Computed values

Compound	Space group	System	Theory	Remark	Result
β-gallium oxide	#12	Be-S pair (Be$_\text{Ga}$–S$_\text{O}$), charge -1, on the Ga site with 4 O at 1.84 to 1.87 Å and the O site with 3 Ga at 1.84 to 1.94 Å, atom: Ga with 5 O at 1.94 to 2.11 Å and 1 S at 2.26 Å, 2.3 Å from the defect	r²SCAN ΔSCF	such values missed their lab check, which had only other elements	ΔE$_{B}$(Ga 2p) relative to the same site in the perfect lattice -0.46 eV; Ga 2p core-level shift with respect to the site-averaged pristine bulk value -0.51 eV; initial-state contribution to the Ga 2p core-level shift relative to the same site in the perfect crystal -0.23 eV; screening contribution to the Ga 2p binding-energy shift with respect to the corresponding site in the pristine crystal -0.23 eV
amorphous mixed oxide of indium, gallium and zinc in the atomic proportions 1:2:1	-	Ga atom (with a share of the trapped electrons; neighbours O at 1.85, 1.85 and 1.95 Å; nearest metal In at 2.71 Å; 2.54 Å from the defect) at an O vacancy holding one H (charge -1; as H on metal; the missing O was bonded to 1 In and 2 Ga; nearest metals Ga at 1.9 Å, In at 2.0 Å, Ga at 2.5 Å, Zn at 2.7 Å and In at 3.1 Å)	HSE06 ΔSCF on r²SCAN geometries	not checked against measurements; a learned potential made the glass; metals trap two of the electrons, and in HSE06 such forms are almost never as stable as charge +1; includes a lasting rearrangement of the glass; without the cell's charged background, about 0.2 eV higher per unit of positive charge	Ga 2p core-level shift (CLS) from the mean Ga binding energy in the pristine film -0.73 eV